Calculated properties

luzonite Ga3AlAs4 (space group P-43m), interstitial Cl, an ordered alloy; HSE06 (remark: a lower state may be missing; this method missed its lab check); (+1/-1) level relative to the valence band maximum: 1.00 eV; (+1/-1) level's depth below the conduction band minimum: 0.67 eV
α-quartz SiO2 (space group P3221), C on O's site next to interstitial K, net spin 1 μB at charge 0 and 0 μB at charge -1; HSE06; acceptor ionization energy (0/-1): 4.19 eV; (0/-1) level's depth below the conduction band minimum: 3.63 eV
cubic In₂O₃, C atom occupying an O lattice site, spin-polarized, total moment 1 μB at charge state +5 and 0 μB at charge state +4, not the lowest-energy structure but a metastable one at charge state +4; HSE06 (remark: it has rearranged away from the named sites; one charge is never the lowest (negative U); the same atoms are lower as another defect; an unsure charge correction); (+5/+4) level relative to the valence band maximum: 1.46 eV; (+5/+4) level's depth below the conduction band minimum: 1.14 eV
interstitial O in amorphous InGaZnO4, at a site where it rests at charge 0 as a peroxide ion, with O bonded to Ga at 1.87 Å, Zn at 2.24 Å, and O bonded to Zn at 2.02 Å, Zn at 2.17 Å, In at 2.31 Å; HSE06 (remark: a learned potential made the glass; not checked against measurements, and a related check on crystals missed; one site in one model; includes a lasting rearrangement of the glass); (0/-2) level relative to the valence band maximum: 1.65 eV
β-Ga₂O₃, As atom occupying a Ga lattice site, Ga sublattice position coordinated by 6 O atoms, mean separation 2.00 Å, total spin magnetization 1 μB (charge state +1), 0 μB (charge state 0), metastable state of the +1 defect; HSE06 (remark: one charge is never the lowest (negative U)); (+1/0) level relative to the valence band maximum: 2.64 eV; donor ionization energy (+1/0): 1.57 eV
B4C (space group Cm), interstitial P; r2SCAN with HSE06 band edges (remark: a lower state may be missing; the host's gap may be too narrow); (+1/0) level relative to the valence band maximum: 1.35 eV; donor ionization energy (+1/0): 2.45 eV
molybdenite (MoS₂) (space group P6₃/mmc), Ti atom occupying a Mo lattice site, spin-polarized, total moment 0 μB at charge state 0 and 1 μB at charge state -1; r2SCAN (remark: this method missed its lab check); acceptor ionization energy (0/-1): 0.08 eV; (0/-1) level's depth below the conduction band minimum: 0.91 eV
rhombohedral BaTiO₃ (space group R3m), Nb atom occupying a Ba lattice site; HSE06 (remark: less sure for a partly filled d or f shell; the host's gap is unsure); (+3/+2) level relative to the valence band maximum: 2.55 eV; (+3/+2) level's depth below the conduction band minimum: 1.61 eV; (+2/+1) level relative to the valence band maximum: 3.59 eV; (+2/+1) level's depth below the conduction band minimum: 0.57 eV
4H-SiC, defect pair of a Si vacancy defect and antisite C on the Si sublattice, most stable configuration of each charge state; HSE06 (remark: the spin is unsure; not checked against measurements); (-1/-2) level relative to the valence band maximum: 2.34 eV; pressure coefficient of ε(-1/-2) − E_V: 5 meV/GPa; pressure coefficient of E_C − ε(-1/-2): -3 meV/GPa
monoclinic HfO₂ (space group P2₁/c), defect pair of a Ta atom occupying a Hf lattice site and a Lu atom occupying a Hf lattice site, most stable configuration of each charge state; DD-r2SCAN (remark: its two charges lie on unlike sites or axes; not checked against measurements); acceptor ionization energy (0/-1): 5.22 eV; pressure coefficient of ε(0/-1) − E_V: 21 meV/GPa; pressure coefficient of E_C − ε(0/-1): -13 meV/GPa
Al₂SbAs (space group P-4m2), Na atom occupying an Al lattice site, atomically ordered alloy; DD-RSH-CAM (remark: spin-orbit coupling matters here, and is left out; may be too deep); acceptor ionization energy (0/-1): 0.34 eV; (0/-1) level's depth below the conduction band minimum: 1.08 eV; (-1/-2) level relative to the valence band maximum: 0.92 eV; (-1/-2) level's depth below the conduction band minimum: 0.50 eV
galena (PbS) (space group Fm-3m), interstitial Na; r2SCAN+rVV10 with HSE06 band edges + a hydrogenic model with r2SCAN's band mass (remark: a lower state may be missing; spin-orbit coupling matters here, and is left out; this method missed its lab check); (+1/0) level relative to the valence band maximum: 0.80 eV; donor ionization energy (+1/0): 0.00 eV
MgZnSe2 (space group P-4m2), Na on Zn's site, an ordered alloy; DD-RSH-CAM (remark: a lower state may be missing; this method missed its lab check); (+1/-1) level relative to the valence band maximum: 0.68 eV; (+1/-1) level's depth below the conduction band minimum: 3.07 eV
Ge4SeS3 (space group P-1), interstitial Cr, an ordered alloy; HSE06 (remark: a lower state may be missing; a less sure level; less sure for a partly filled d or f shell; a charge may not be stable; this method missed its lab check); (+3/+2) level relative to the valence band maximum: 0.18 eV; (+3/+2) level's depth below the conduction band minimum: 1.45 eV
Aurivillius-phase SrBi2Ta2O9 (space group Cmc21), Zn on Bi's site; r2SCAN with HSE06 band edges (remark: the host's gap is unsure; the carriers probably lie mostly on the host's atoms; this method missed its lab check); (+2/-1) level relative to the valence band maximum: 1.00 eV; (+2/-1) level's depth below the conduction band minimum: 2.76 eV
Ni on W's site beside an adatom of H in free-standing monolayer 2H-WSe2; dielectric-dependent range-separated hybrid r2SCAN (remark: such values missed their lab check); (+1/0) level relative to the valence band maximum: 0.69 eV; donor ionization energy (+1/0): 1.88 eV; ε(+1/0) − E_vac: -5.07 eV; acceptor ionization energy (0/-1): 1.50 eV; (0/-1) level's depth below the conduction band minimum: 1.08 eV; ε(0/-1) − E_vac: -4.27 eV
Si2CN4 (space group Aea2), vanadium (V, which isn't a vacancy) on C's site; G₀W₀@r2SCAN + r2SCAN relaxation energies (remark: less sure for a partly filled d or f shell; the host's gap may be too narrow; not converged with the cell's size; not checked against measurements); (+1/0) level relative to the valence band maximum: 2.94 eV; acceptor ionization energy (0/-1): 4.45 eV; (-1/-2) level relative to the valence band maximum: 4.68 eV
MgZn7Se8 (space group F-43m), Sn on Se's site, an ordered alloy, on the 16e site with 4 Zn neighbours at a mean 2.47 Å; r2SCAN with HSE06 band edges + a polaron self-interaction correction (remark: may be too deep; a charge may not be stable; the host's gap may be too narrow); (-1/-2) level relative to the valence band maximum: 2.39 eV; (-1/-2) level's depth below the conduction band minimum: 0.11 eV
cubic Sc₂O₃ (space group Ia-3), interstitial Ta; HSE06 (remark: a lower state may be missing; spin-orbit coupling matters here, and is left out; less sure for a partly filled d or f shell; a charge may not be stable; the host's gap may be too narrow; this method missed its lab check); (+4/+3) level relative to the valence band maximum: 3.33 eV; (+4/+3) level's depth below the conduction band minimum: 2.39 eV; (+3/+2) level relative to the valence band maximum: 3.52 eV; (+3/+2) level's depth below the conduction band minimum: 2.19 eV
BiSbTe3 (space group P2/m), C on Bi's site, an ordered alloy; G₀W₀@r2SCAN + r2SCAN+rVV10 relaxation energies (remark: an unsure finite-size correction; spin-orbit coupling matters here, and is left out; a charge may not be stable; not converged with the cell's size; not checked against measurements); (+1/0) level relative to the valence band maximum: 0.29 eV; acceptor ionization energy (0/-1): 0.37 eV
interstitial Al inside the layer in free-standing monolayer 2H-MoSe2; dielectric-dependent range-separated hybrid r2SCAN (remark: the same atoms are lower as another defect; its charges may be different centres; such values missed their lab check); (+1/0) level relative to the valence band maximum: 0.68 eV; donor ionization energy (+1/0): 1.76 eV; ε(+1/0) − E_vac: -5.31 eV; acceptor ionization energy (0/-1): 1.31 eV; (0/-1) level's depth below the conduction band minimum: 1.13 eV; ε(0/-1) − E_vac: -4.68 eV
wurtzite AlN, Au atom occupying an Al lattice site, spin-polarized, total moment 2 μB at charge state +2 and 3 μB at charge state +1; HSE06; (+2/+1) level relative to the valence band maximum: 0.04 eV; (+2/+1) level's depth below the conduction band minimum: 5.56 eV
wurtzite GaN (space group P63mc), Be on Ga's site next to a vacancy of N, net spin 1 μB at charge +1 and 0 μB at charge 0; r2SCAN (remark: one charge is never the lowest (negative U); this method missed its lab check); (+1/0) level relative to the valence band maximum: 0.36 eV; donor ionization energy (+1/0): 2.00 eV
WO₃ (space group P2₁/c), Re atom occupying a W lattice site; HSE06 (remark: spin-orbit coupling matters here, and is left out; not converged with the cell's size; less sure for a partly filled d or f shell; a lower state may be missing; a charge may not be stable; the host's gap is unsure); (+1/0) level relative to the valence band maximum: 2.57 eV; donor ionization energy (+1/0): 0.59 eV; acceptor ionization energy (0/-1): 2.68 eV; (0/-1) level's depth below the conduction band minimum: 0.48 eV